Calculated properties

With TASK, we obtain for an O vacancy with added H near the interface of amorphous Al2O3 on amorphous InGaZn4O7 (1.9 Å into the amorphous Al2O3 from interface 1) (remark: one site in one model; shallow levels aren't counted; the passivant doesn't stay bonded at the defect) an equilibrium charge state for E_F = E_VBM of a-InGaZn4O7 of 3 e and a stable charge state with the Fermi level at the conduction band minimum of a-InGaZn4O7 of 1 e.
With DD-RSH-CAM, we obtain for the Mo interstitial in trigonal Te (P3121) (remark: a lower state may be missing; this method missed its lab check) a lowest thermodynamically stable charge state of 0.00 e.
With LAK on r2SCAN geometries, we obtain for a Ga atom (bonded to 4 O at 1.81 to 1.89 Å) in low-density amorphous InGaZnO4 (5.24 g/cm³) (defect-free, quenched sample 5) (remark: such values missed their lab check; a learned potential made the glass) a quadrupole interaction constant C_Q of the ⁷¹Ga nucleus of 11.8 MHz.
With PBE0-D3(BJ)//ωB97X-D3(BJ), we obtain for the gas-phase dissociative ionization e⁻ + GaH2(OH2) → GaH2⁺ + H2O + 2 e⁻ (remark: not checked against measurements) a 0 K thermochemical limit for the reaction of 7.42 eV.
With DFT-HSE06, we obtain for a vacancy of O next to a vacancy of O in α-quartz SiO2 (P3221) (charge +1, spin 1/2, about C1 symmetry, nucleus: O with 2 Si at 1.61 to 1.62 Å, 3.41 Å from the atom with the most spin) (remark: this charge is never the stable one) an isotropic hyperfine parameter a for ¹⁷O of -11.9 MHz, an anisotropic part b of the ¹⁷O hyperfine interaction (A∥ = a_iso + 2b) of -1.50 MHz, an oxygen-17 quadrupole coupling constant (QCC) of -5.41 MHz, an EFG asymmetry parameter η of 0.22, a spin density integrated over the atom's Voronoi cell of 0.008 electrons and a s contribution to the site's PAW-sphere spin magnetisation of 0.001 electrons.
Calculations on decomposition of adsorbed Ru(C2H5)(CO) to adsorbed Ru(C2H5) and adsorbed CO on the Ru(10-11) surface with RPBE//rev-vdW-DF2 (remark: this method puts whole depositions too far uphill) yield a ΔE_r (each adsorbed species calculated separately) of -0.51 eV.
With r2SCAN on r2SCAN+rVV10 geometries, we obtain for the reaction Ge-S + H2O → Ge-OH + H-S of one molecule with one Ge-S bond in amorphous-phase GeS2 (at one 2.23 Å bond picked as typical, with the attacked Ge bonded to 4 S, and the leaving S to 2 Ge at an angle of 109° to the bond) (remark: the same calculation in r2SCAN+rVV10 missed its lab check on reaction energies; a learned potential made the glass) a product-state energy with the free molecule plus empty glass as the zero of energy (negative = more stable) of 0.60 eV.
With ωB97M-V//ωB97X-D3(BJ), we obtain for the gas-phase abstraction MoH2Cp2 + OH → MoHCp2 + H2O (remark: this method missed its lab check on transition metals' reaction enthalpies) an enthalpy of reaction at 298 K of -213.0 kJ mol⁻¹, a reaction Gibbs energy Δ_rG at 100 °C and 1 bar of -218.6 kJ mol⁻¹, a reaction Gibbs energy Δ_rG at 200 °C and 1 bar of -219.7 kJ mol⁻¹, a reaction Gibbs energy Δ_rG at 300 °C and 1 bar of -220.8 kJ mol⁻¹ and a reaction Gibbs energy Δ_rG at 400 °C and 1 bar of -221.7 kJ mol⁻¹.
With transition-state theory on optB88-vdW//r2SCAN+rVV10, we obtain for the reaction N-H* + MoCl5 → N-MoCl4* + HCl at a full inhibitor layer of benzoic acid (bound by PhCOOH + NH2* → C7H5O2* + NH3; 4.3 per nm²), less one molecule per cell, on amorphous Si3N4 surface with 4.3 NH2 nm⁻² and 4.3 NH nm⁻² (1.16 nm² cell, gas at 10 Pa) (remark: not checked against measurements; its edge-sharing tetrahedra may be unusually reactive; one patch of a glass that a learned potential made; the slab has a lower form; with estimated vibrations) an Arrhenius activation energy at 400 °C, relative to the adsorbed state of 2.02 eV, a common logarithm of the forward reaction rate coefficient (per second, from the adsorbed state) at 400 °C of -4.4, a log10 of the back-reaction rate constant in s⁻¹ at 400 °C of 8.3 and a log10 of the probability of reaction per gas-surface collision at 400 °C of -15.7.
Calculations on HNMe2 adsorbed on bare GaN(10-10) (coverage 1.01 per nm², intact) with r2SCAN+rVV10 yield a minimum N-Ga distance between adsorbate N and surface Ga of 2.05 Å, a minimum H···N distance of the N–H···N hydrogen bonds donated by the adsorbate of 1.92 Å, a largest Δd(N-H) on adsorption of 0.031 Å, a largest Δd(C-N) on adsorption of 0.020 Å and a largest Δd(C-H) on adsorption of -0.012 Å.
With r2SCAN+rVV10 with PBEsol's Born charges and ε∞, we obtain for SrZrO3 perovskite ((111) film at 0% biaxial strain, space group Pnma, pseudocubic axes a ≤ b ≤ c, single domain at 0 K and fixed strain) (remark: not checked against measurements) a secant permittivity along the film normal between ±1 MV/cm of 35.9, an out-of-plane induced polarization at 1 MV/cm of 3.09 μC cm⁻² and an out-of-plane energy storage density at 1 MV/cm of 1.56 J/cm³.
With HISS, we obtain for interstitial C in monoclinic HfO2 (P21/c) (net spin 0 μB at charge +4 and 1 μB at charge +3, in a metastable form at charge +4) (remark: one charge is never the lowest (negative U); this method missed its lab check) a (4+/3+) defect level above the top of the valence band of 2.99 eV and a (4+/3+) defect level below the bottom of the conduction band of 3.59 eV.
With r2SCAN-D4/SMD//B3LYP-D4, we obtain for Si nitride Si-N bond cleavage by H3PO4 + H3O⁺ (Si(NH2)3-NHSiH3 cluster, water as solvent) (3 further explicit waters, etchant at 1 mol/L, its parts already together, associative path) (remark: this method missed its lab check; the change with temperature is unreliable; probably overstates the barrier, as another protonated group would leave first; ωB97M-V's Si-N barriers are far below those from measured etch rates) a log10 of the reaction rate per bond in 1/s from the Eyring equation at 80 °C with the preassociated etchant complex at 1 M of 7.0 and a log10 of the reaction rate per bond in 1/s from the Eyring equation at 160 °C with the preassociated etchant complex at 1 M of 8.2.
Calculations on the elementary step *TiCl4 → *TiCl3 + *Cl on the Si/Ti-terminated (131) facet of TiSi2 (C54 structure, a < b < c) with rev-vdW-DF2 (remark: the saddle has no imaginary mode on a rigid slab; it probably has a faster way to split) yield a titanium-chlorine distance in the activated complex (bond being broken) of 3.65 Å, a q_Bader(ads) at the TS of -0.89 e and a ZPVE correction to the forward barrier height of 0.00 eV.
Calculations on an O atom (bonded to 1 In, 1 Ga and 1 Zn at 1.81 to 2.12 Å) in amorphous In-Ga-Zn oxide (In:Ga:Zn = 2:2:1) (defect-free, quenched sample 3) with DFT-r2SCAN (remark: such values missed their lab check; a learned potential made the glass) yield a ¹⁷O QCC (C_Q) of 4.97 MHz and an EFG asymmetry parameter η of 0.89.
Calculations on electron attachment to an isolated H3PO3 molecule with dissociation into neutral HOPHO and the OH⁻ anion (parent molecule: phosphonic acid) with PBE0-D3(BJ)//ωB97X-D3(BJ) (remark: not checked against measurements) yield a 0 K thermochemical limit for the reaction of 3.30 eV.
With HSE06 on r2SCAN geometries, we obtain for an O atom (bonded to 3 In and 1 Zn at 2.07 to 2.22 Å) in amorphous multicomponent oxide with In, Ga and Zn cations in a mole ratio of 5:1:6 (defect-free, quenched sample 3) (remark: such values missed their lab check; a learned potential made the glass) a ¹⁷O QCC (C_Q) of 3.08 MHz.
With rev-vdW-DF2//r2SCAN+rVV10, we obtain for SiH4 adsorbed on Si(100)-(2×1), with one H on each dimer atom (1.18 nm² cell) (remark: not checked against measurements) an E_ads of the molecule (negative = bound) of -0.20 eV.
With optB88-vdW//rev-vdW-DF2, we obtain for the step in which adsorbed N2H4 and adsorbed I react to give adsorbed NH2NH and adsorbed HI on Mo(321) (remark: not checked against measurements) a ΔE_r (each adsorbed species calculated separately) of 1.33 eV.
Calculations on an isolated Rh adatom at an Sb-alloyed B-type step edge on Rh(111) (Sb in alternate edge sites) with transition-state theory on PBEsol (remark: the same calculation in r2SCAN+rVV10 missed its lab check on barriers; the adatom is metastable, as it's lower once it enters or rearranges the surface; the added element's arrangement is assumed; the prefactor is assumed, and may be tenfold off) yield a per-path rate constant for interlayer exchange down the step at 25 °C of 3.9e+06 s⁻¹, a per-path rate constant for interlayer exchange down the step at 100 °C of 5.6e+07 s⁻¹, a per-path rate constant for interlayer exchange down the step at 250 °C of 1.1e+09 s⁻¹ and a per-path rate constant for interlayer exchange down the step at 400 °C of 6.1e+09 s⁻¹.
With HSE06 ΔSCF on r2SCAN geometries, we obtain for a Zn atom (neighbours O at 1.87, 1.89 and 1.90 Å; nearest metal Zn at 3.00 Å; 2.59 Å from the defect) at an O vacancy (charge +2; the missing O was bonded to 2 In, 1 Ga and 1 Zn; nearest metals In at 2.4 Å, In at 2.5 Å, Zn at 2.6 Å, Ga at 2.8 Å and Zn at 2.9 Å) in amorphous multicomponent oxide with In, Ga and Zn cations in a mole ratio of 2:1:3 (remark: not checked against measurements; a learned potential made the glass; without the cell's charged background, about 0.2 eV higher per unit of positive charge) a Zn 2p binding energy relative to the average for zinc in the defect-free film of 1.24 eV.
With r2SCAN ΔSCF on r2SCAN+rVV10 geometries, we obtain for a surface Cu atom (bonded to 9 Cu, and to Br and Hf of the adsorbate; 0.1 Å above the adsorbate-free surface's top heavy atom; one of 2 alike) beside intact adsorbed HfBr4 on clean (111) surface of copper (coverage 1.14 per nm²) (remark: its lab check passed, but had no case like this) a Cu 2p3/2 core-electron binding energy (CEBE) from E_F on a scale anchored to one measured line of 932.62 eV, a Cu 2p3/2 binding energy shift relative to the substrate peak of -0.18 eV, an initial-state component of the Cu 2p3/2 binding energy shift with respect to the substrate line of -0.24 eV and a Cu 2p3/2 final-state shift vs. the substrate line of 0.06 eV.
Calculations on an O atom (bonded to 1 In and 2 Ga; 3.26 Å from the defect) at an O vacancy holding one H (charge +1; as H on metal; the missing O was bonded to 3 In and 1 Ga; nearest metals Ga at 1.8 Å, In at 2.3 Å, In at 2.4 Å, Ga at 3.2 Å and In at 3.3 Å) in a-InGaO (In:Ga = 1:1) with LAK on r2SCAN geometries (remark: such values missed their lab check; a learned potential made the glass) yield a ¹⁷O QCC (C_Q) of 4.34 MHz.
With DFT-r2SCAN, we obtain for a Zn atom (bonded to 4 O; 3.89 Å from the defect) at an O vacancy (charge 0; the missing O was bonded to 2 Ga and 1 Zn; nearest metals Ga at 1.5 Å, Ga at 1.6 Å, Zn at 2.0 Å, Zn at 2.7 Å and Zn at 3.6 Å) in amorphous Ga-Zn oxide (Ga:Zn = 1:2) (remark: not checked against measurements; a learned potential made the glass; with the core hole its sign may differ) a ΔE_B(Zn 1s, initial state) with respect to the pristine-film Zn average of 0.14 eV and a Zn 1s binding energy shift in the initial-state approximation, relative to the same atom without the defect of -0.04 eV.
With DFT-PBEsol, we obtain for polar orthorhombic (space group No. 29) ZrO2 with Ce on 6.25% of cation sites, the dopants arranged to fill adjacent cation planes normal to c in turn (stress-free, Zr30Ce2O64 cell) a mean static relative permittivity at constant strain of 28.0, an ε_11^S (static, a = long axis) of 23.7, a b-axis static k value at fixed strain of 30.0 and an ε_33^S (static, polar axis c) of 30.4.
With DFT-r2SCAN, we obtain for vacancy-compensated Sc-doped Pca2₁ HfO2, Sc on 12.5% of cation sites and vacancies on 3.12% of O sites ((111) film at -2% biaxial strain, one quasi-random Hf28Sc4O62 cell, single domain, axis 1 the long one and 3 along the polarization as counted from fluorite) (remark: not checked against measurements) a 33 component of the piezoelectric stress tensor e of -0.86 C m⁻², a 31 component of the piezoelectric stress tensor e of -0.55 C m⁻², a 32 component of the piezoelectric stress tensor e of -1.22 C m⁻², a 15 component of the piezoelectric stress tensor e of 0.10 C m⁻² and a 24 component of the piezoelectric stress tensor e of 0.62 C m⁻².
With scalar-relativistic ωB97M-V, we obtain for a single gas-phase pair of neutral Ne and Cu atoms (lowest electronic state found, relative to the separate atoms) (remark: not checked against measurements) a V(r = 1.6 Å) of 2.379 eV, a V(r = 1.8 Å) of 1.073 eV, a V(r = 2 Å) of 0.535 eV, a V(r = 2.2 Å) of 0.284 eV, a V(r = 2.4 Å) of 0.154 eV and a V(r = 2.6 Å) of 0.082 eV.
With DFT-PBEsol, we obtain for a gold adatom on tantalum (110) (remark: the same calculation in r2SCAN+rVV10 missed its lab check on barriers) a lowest-barrier direction's hop activation energy of 0.418 eV.
Calculations on interstitial Ca in alpha-Al2O3 (R-3c) (in the lowest form on its migration path) with DFT-PBEsol (remark: not checked against measurements) yield a relaxation volume in charge state +2 with the Fermi level at the valence band maximum of 22.5 Å^3 and a trace of the relaxation volume tensor for q = +2, E_F at the CBM of 38.9 Å^3.
With DFT-r2SCAN, we obtain for a Si dangling bond with mixed back-bonding (two C, one N) near nitrided-SiO2-covered 4H-SiC(11-20) (0.6 Å into the 4H-SiC from interface 1, total charge 0, reaction: Si• + HF → Si-F + H) (remark: one path at one site in one model; the products have a lower arrangement; only H's modes are counted; not checked against measurements) a ZPE correction to the forward barrier (H) of -0.180 eV, a ZPE(TS) − ZPE(initial state), D isotope of -0.127 eV, a change in reverse barrier height due to zero-point energy, H case of 0.003 eV, a zero-point energy correction to the reverse barrier for deuterium of 0.002 eV, a zero-point energy of the products minus that of the reactants, with hydrogen of -0.183 eV and a reaction ZPE change, products minus reactants, with D of -0.130 eV.
With r2SCAN+rVV10, we obtain for Na and In co-doped wurtzite ZnO (4.17% and 4.17% of cation sites, respectively) (stress-free, one quasi-random Zn44Na2In2O48 cell) (remark: not checked against measurements) a basal-plane static dielectric constant at fixed strain of 8.79 and a static dielectric constant along c at fixed strain of 9.80.
With LDA on r2SCAN+rVV10 geometries, we obtain for a free-standing (001) film of 2 cation layers cut from polar orthorhombic (Pca21) Hf0.5Zr0.5O2 (polar axis c, Hf and Zr in alternate planes, with 1 × (OH⁻ added on the positive face and H⁺ added on the negative face) per 26 Å² cell) (remark: not checked against measurements; it may have no barrier to the lower form; only metastable) a specific surface energy (mean of both faces, relative to the crystal and free H2O at 0 K) of 1.2 J/m^2 and an E_form from bulk monoclinic P21/c and free molecular H2O at 0 K of 1024.7 meV per cation.